First-principles data

* hexagonal La2O3 (P-3m1), Si on La's site next to a vacancy of O, in its lowest form at each charge: HSE06 (remark: not checked against measurements) relaxation volume for q = +1, EF at the VBM 0.0 Å3, relaxation volume for q = +1, EF at the CBM 0.9 Å3, dΔE_f/dε for (001) in-plane biaxial strain (positive in tension), q = +1, εF = 0 at the VBM 222 meV/%, rate of change of the formation energy with uniaxial-stress tensile strain along [100], q = +1, Fermi energy at the valence band edge, lowest value over orientations 30 meV/%, strain coefficient of the formation energy (tension positive) for uniaxial loading along [100] with free lateral relaxation, most positive over orientations, charge +1, Fermi level at EV 52 meV/%
* α-quartz silicon(IV) oxide (P3221), complex formed by C replacing O and the H interstitial, ground-state configuration in each charge state: DD-r2SCAN (remark: not checked against measurements) relaxation volume for q = -1, EF at the VBM 14.1 Å3, relaxation volume for q = -1, EF at the CBM -6.5 Å3, dΔE_f/dε for (001) in-plane biaxial strain (positive in tension), q = -1, εF = 0 at the VBM -73 meV/%, rate of change of the formation energy with uniaxial-stress tensile strain along [100], q = -1, Fermi energy at the valence band edge, lowest value over orientations -49 meV/%, strain coefficient of the formation energy (tension positive) for uniaxial loading along [100] with free lateral relaxation, most positive over orientations, charge -1, Fermi level at EV -22 meV/%
* diamond cubic Si (Fd-3m), Ge on Si's site next to a vacancy of Si, in its lowest form at each charge: r2SCAN (remark: the spin is unsure) relaxation volume for q = -1, EF at the VBM -17.1 Å3, relaxation volume for q = -1, EF at the CBM -14.3 Å3, (dE_f/dε_∥)_min over orientations, (001) biaxial strain, tension positive, q = -1, EF = E_VBM 55 meV/%, largest (most positive) strain derivative of the formation energy among defect orientations, (001) biaxial tension, charge state -1, Fermi level at the valence band maximum 283 meV/%, rate of change of the formation energy with uniaxial-stress tensile strain along [110], q = -1, Fermi energy at the valence band edge, lowest value over orientations 18 meV/%, strain coefficient of the formation energy (tension positive) for uniaxial loading along [110] with free lateral relaxation, most positive over orientations, charge -1, Fermi level at EV 205 meV/%
* HfZrO4 (Pc), Ga on Hf's site next to a vacancy of O, an ordered alloy, in its lowest form at each charge: DD-r2SCAN (remark: not checked against measurements) relaxation volume for q = -1, EF at the VBM 0.8 Å3, relaxation volume for q = -1, EF at the CBM -1.4 Å3, dΔE_f/dε for (001) in-plane biaxial strain (positive in tension), q = -1, εF = 0 at the VBM 37 meV/%, ∂E_form/∂ε for [100] uniaxial loading with free lateral relaxation, tensile strain positive, charge -1, Fermi energy at the VBM 13 meV/%
* diamond-cubic germanium, Ge interstitial, ground-state configuration in each charge state: r2SCAN relaxation volume for q = +2, EF at the VBM 25.4 Å3, relaxation volume for q = +2, EF at the CBM 40.3 Å3, dΔE_f/dε for (001) in-plane biaxial strain (positive in tension), q = +2, εF = 0 at the VBM -148 meV/%, ∂E_form/∂ε for [110] uniaxial loading with free lateral relaxation, tensile strain positive, charge +2, Fermi energy at the VBM -73 meV/%
* HfSiO4 (I41/amd), P on Si's site next to a vacancy of O, in its lowest form at each charge: DD-r2SCAN (remark: not checked against measurements) relaxation volume for q = -1, EF at the VBM 1.2 Å3, relaxation volume for q = -1, EF at the CBM -2.7 Å3, dΔE_f/dε for (001) in-plane biaxial strain (positive in tension), q = -1, εF = 0 at the VBM -6 meV/%, rate of change of the formation energy with uniaxial-stress tensile strain along [100], q = -1, Fermi energy at the valence band edge, lowest value over orientations -3 meV/%, strain coefficient of the formation energy (tension positive) for uniaxial loading along [100] with free lateral relaxation, most positive over orientations, charge -1, Fermi level at EV -2 meV/%
* 4H-carborundum, Mn replacing Si, ground-state configuration in each charge state: r2SCAN (remark: not checked against measurements) relaxation volume for q = +1, EF at the VBM 1.1 Å3, relaxation volume for q = +1, EF at the CBM 1.5 Å3, dΔE_f/dε for (001) in-plane biaxial strain (positive in tension), q = +1, εF = 0 at the VBM -64 meV/%, ∂E_form/∂ε for [100] uniaxial loading with free lateral relaxation, tensile strain positive, charge +1, Fermi energy at the VBM -25 meV/%
* indium gallium zinc oxide (P2/m), Hg replacing Ga, cation-ordered structure, lowest-energy configuration for each charge state: HSE06 (remark: not checked against measurements) relaxation volume of the defect with charge 0 11.4 Å3
* B2 NiAl (Pm-3m), W on Ni's site: PBEsol (remark: not checked against measurements) trace of the relaxation volume tensor 8.7 Å3, slope of the defect formation energy versus biaxial strain in the (001) plane (tensile positive) -65 meV/%, ∂E_form/∂ε for [100] uniaxial loading with free lateral relaxation, tensile strain positive -20 meV/%
* dicopper oxide (Pn-3m), copper divacancy, ground-state configuration in each charge state: HSE06 (remark: not checked against measurements) relaxation volume of the defect with charge 0 -13.6 Å3
* bixbyite indium sesquioxide (Ia-3), Br replacing O, ground-state configuration in each charge state: DD-r2SCAN (remark: not checked against measurements) relaxation volume for q = +2, EF at the VBM 17.4 Å3, relaxation volume for q = +2, EF at the CBM 28.8 Å3
* wurtzite GaN (P63mc), Cd on Ga's site, in its lowest form at each charge: r2SCAN (remark: not checked against measurements) relaxation volume of the defect with charge 0 8.2 Å3, dE_f/dε for biaxial strain in the (001) plane, tension positive, q = 0 -125 meV/%, minimum ∂E_form/∂ε over orientations, uniaxial tension along [100] with lateral relaxation, charge state 0 -78 meV/%, dE_f/dε for uniaxial stress ∥ [100] (ε > 0 in tension, q = 0, max. over orientations) -24 meV/%
* monoclinic hafnium dioxide (P21/c), Pd replacing Hf, ground-state configuration in each charge state: DD-r2SCAN (remark: not checked against measurements) relaxation volume of the defect with charge 0 -1.3 Å3, dE_f/dε for biaxial strain in the (001) plane, tension positive, q = 0 108 meV/%, strain coefficient of the formation energy for uniaxial stress along [100], tension positive, charge state q = 0 -4 meV/%
* metallic rhodium (Fm-3m), I interstitial, lowest-energy site, I coordinated by 6 Rh: r2SCAN (remark: rough, from a coarse k-mesh) trace of the relaxation volume tensor 35.2 Å3
* CuAu-I ordered InGaAs2 (P-4m2), complex formed by a Ga-site vacancy and the H interstitial, alloy with ordered site occupancies, energetically preferred defect structure taken separately for each charge: r2SCAN (remark: not checked against measurements) relaxation volume for q = -2, EF at the VBM -6.4 Å3, relaxation volume for q = -2, EF at the CBM -37.2 Å3, dΔE_f/dε for (001) in-plane biaxial strain (positive in tension), q = -2, εF = 0 at the VBM 60 meV/%, minimum strain derivative of the defect formation energy over orientations, uniaxial tension along [100] of the tetragonal cell, charge state -2, Fermi level at the VBM 28 meV/%, maximum strain derivative of the defect formation energy over orientations, uniaxial tension along [100] of the tetragonal cell, charge state -2, Fermi level at the VBM 30 meV/%
* beta-Si3N4 (P63/m), P on Si's site next to interstitial H, in its lowest form at each charge: HSE06 (remark: the pair may not be bound; not checked against measurements) relaxation volume for q = +2, EF at the VBM -0.6 Å3, relaxation volume for q = +2, EF at the CBM 3.8 Å3, dΔE_f/dε for (001) in-plane biaxial strain (positive in tension), q = +2, εF = 0 at the VBM -23 meV/%, rate of change of the formation energy with uniaxial-stress tensile strain along [100], q = +2, Fermi energy at the valence band edge, lowest value over orientations -18 meV/%, strain coefficient of the formation energy (tension positive) for uniaxial loading along [100] with free lateral relaxation, most positive over orientations, charge +2, Fermi level at EV 1 meV/%
* scandium trialuminide (Pm-3m), carbon trapped by the aluminum vacancy, C with 3 Al and 2 Sc neighbors: r2SCAN (remark: rough, from a coarse k-mesh) trace of the relaxation volume tensor 7.1 Å3
* c-boron nitride, C interstitial, at the energy minimum of the migration path: PBEsol (remark: a rival form or path lies close; not checked against measurements) relaxation volume of the defect with charge 0 11.3 Å3
* rock-salt titanium(III) nitride, Ta replacing Ti: PBEsol (remark: not checked against measurements) trace of the relaxation volume tensor 2.8 Å3, slope of the defect formation energy versus biaxial strain in the (001) plane (tensile positive) -83 meV/%, ∂E_form/∂ε for [100] uniaxial loading with free lateral relaxation, tensile strain positive -35 meV/%
* sinoite (disilicon dinitride oxide), Sb replacing Si, ground-state configuration in each charge state: HSE06 (remark: not checked against measurements) relaxation volume for q = -1, EF at the VBM 15.1 Å3, relaxation volume for q = -1, EF at the CBM 5.8 Å3, dΔE_f/dε for (001) in-plane biaxial strain (positive in tension), q = -1, εF = 0 at the VBM -270 meV/%, ∂E_form/∂ε for [100] uniaxial loading with free lateral relaxation, tensile strain positive, charge -1, Fermi energy at the VBM -167 meV/%
* pentatitanium trisilicide (P63/mcm), Si interstitial: r2SCAN relaxation volume V_rel calculated with a supercell of 192 lattice sites 12.6 Å3, distance from the point-defect atom to the closest titanium atom 2.41 angstrom
* wurtzite aluminium nitride (P63mc), As replacing Al, ground-state configuration in each charge state: DD-r2SCAN (remark: not checked against measurements) relaxation volume for q = -2, EF at the VBM 14.2 Å3, relaxation volume for q = -2, EF at the CBM 0.2 Å3, dΔE_f/dε for (001) in-plane biaxial strain (positive in tension), q = -2, εF = 0 at the VBM -398 meV/%, rate of change of the formation energy with uniaxial-stress tensile strain along [100], q = -2, Fermi energy at the valence band edge, lowest value over orientations -163 meV/%, strain coefficient of the formation energy (tension positive) for uniaxial loading along [100] with free lateral relaxation, most positive over orientations, charge -2, Fermi level at EV -98 meV/%
* zircon (ZrSiO4), C interstitial, at the energy minimum of the migration path: HSE06 (remark: a rival form or path lies close; not checked against measurements) relaxation volume for q = +4, EF at the VBM 10.3 Å3, relaxation volume for q = +4, EF at the CBM 28.0 Å3
* monoclinic ZrO2 (P21/c), Ge on Zr's site next to interstitial F, in its lowest form at each charge: r2SCAN (remark: not checked against measurements) relaxation volume for q = -3, EF at the VBM 18.2 Å3, relaxation volume for q = -3, EF at the CBM 17.8 Å3, dΔE_f/dε for (001) in-plane biaxial strain (positive in tension), q = -3, εF = 0 at the VBM -153 meV/%, ∂E_form/∂ε for [100] uniaxial loading with free lateral relaxation, tensile strain positive, charge -3, Fermi energy at the VBM -174 meV/%